First-principles data

We ran r2SCAN+rVV10 on the reaction O-H* + MoCp2H2 → O-MoH(C5H5)2* + H2 (MoCp2H2 = bis(cyclopentadienyl)dihydridomolybdenum) on amorphous HfO2 film surface with an areal OH density of 6.7/nm² (1.19 nm² cell) (remark: this method missed its lab check on barriers; one patch of a glass that a learned potential made) and found that its ETS − EIS, with the adsorbed state as initial state (IS) is 2.23 eV and its ETS − E(separated reactants) is 0.88 eV. When the reaction NiCp2 → Ni(C5H5)* + C5H5* (NiCp2 = bis(cyclopentadienyl)nickel) at a full inhibitor layer of aniline (bound by aniline → C6H6N* + ½ H2; 4.5 per nm²) on TiN(100) (clean surface) (1.78 nm² cell) is calculated with r2SCAN+rVV10 (remark: not checked against measurements; from a constrained structure, not a true saddle; its electronic state is in doubt), the ETS − EIS, with the adsorbed state as initial state (IS) is 7.89 eV.